## SrNi₂Si in P6₃/mmc
DFT (r2SCAN) results
interband ε2 (3 eV): 7.0
interband ε2 (5 eV): 4.5

## LaAg₄Ga₂ in Cmmm
DFT (r2SCAN) results
states at the Fermi level per eV per atom of its element (La 5d): 1.08
states at the Fermi level per eV per atom of its element (La 4f): 0.087
states at the Fermi level per eV per atom of its element (Ag 4d): 0.061
states at the Fermi level per eV per atom of its element (Ga 4s): 0.061
states at the Fermi level per eV per atom of its element (Ga 4p): 0.47

## Y₂PdAu₃Al₄ in P-4m2
DFT (r2SCAN) results
resistivity times mean free path along worst axis: 23.3 ×10⁻¹⁶ Ω m²

## 3R-MoS2 in R3m
r2SCAN + spin-orbit coupling results
valence spin splitting: 0.00 meV
conduction spin splitting: 54 meV

## Zr3Ru2Pd in P4/mmm
DFT (r2SCAN) results
width of hyperbolic range: 0.00 eV
mean interband ε2 from 800 to 2500 nm: 41

## SrCa2MgF8 in P2/m
DFT (r2SCAN) results
mean electron mass: 0.56 electron masses

## Ba₂CuMoO₆ in C2
r2SCAN+U results
volume: 13.9 Å³ per atom

## La2PdAl in P4/mmm
DFT (r2SCAN) results
remark: metallic, and in good metals electrons carry most of the heat
bulk over shear modulus: 3.03
longitudinal sound speed: 3.66 km/s
transverse sound speed: 1.75 km/s
mean sound speed: 1.97 km/s
Debye temperature: 198 K
minimum lattice thermal conductivity: 0.45 W/(m K)

## ScInMo₂O₈ in P-3m1
r2SCAN+U results
quadrupole coupling size (In): 89.0 MHz
highest NQR line (In): 14.8 MHz
field gradient Vzz (Mo): 1.68 ×10²¹ V/m²
field gradient's asymmetry (Mo): 0.00
quadrupole coupling size (Mo): 0.892 MHz
highest NQR line (Mo): 0.268 MHz

## Zr₂Rh₅Ga in Pbam
DFT (r2SCAN) results
volume: 15.2 Å³ per atom

## Sc2GeTe in P63/mmc
DFT (r2SCAN) results
interband ε2 (0.5 eV): 4.4
interband ε2 (0.75 eV): 8.5
interband ε2 (1 eV): 16
interband ε2 (1.25 eV): 15
interband ε2 (1.5 eV): 17
interband ε2 (2 eV): 15

## KNd(SO₄)₂·H₂O in P2₁/c
DFT (r2SCAN) results
mean Bader basin volume (K): 20.2 Å³
mean Bader basin volume (Nd): 15.8 Å³
mean Bader basin volume (H): 2.1 Å³
mean Bader basin volume (S): 3.5 Å³
mean Bader basin volume (O): 15.8 Å³

## Ba₃Pd₆In₅ in Immm
DFT (r2SCAN) results
mean Bader charge (Ba): 1.21 e
mean Bader charge (Pd): -0.69 e
mean Bader charge (In): 0.11 e

## Ce₂CuSbS₅ in Ima2
DFT (r2SCAN) results
nearest neighbours (Cu–S): 2.22 Å
nearest neighbours (Sb–S): 2.48 Å
nearest neighbours (Ce–S): 2.86 Å

## AuBe₁₂ in I4/mmm
DFT (r2SCAN) results
electrons per atom (filled shells, Au 5d): 9.4
band centre from the Fermi level (filled shells, Au 5d): -6.55 eV

## Na₂LiUO₄ in I4/mmm
r2SCAN+U results
mean electron mass: 2.80 electron masses